Simulation summary

| Crystal | System | Theory | Remark | Transition level above valence band of 4H-SiC (+2/+1) [eV] | Transition level above valence band of 4H-SiC (+1/0) [eV] |
|---|---|---|---|---|---|
| Si_C defect near the polar-face SiO2/4H-SiC interface | 1.1 Å into the 4H-SiC from interface 1, the Si face, (0001), of 4H-SiC against SiO2, at a site bonded to 4 Si | TASK | one site in one model; one charge is only metastable; the same calculation in HSE06 missed its lab check | -0.68 | -0.06 |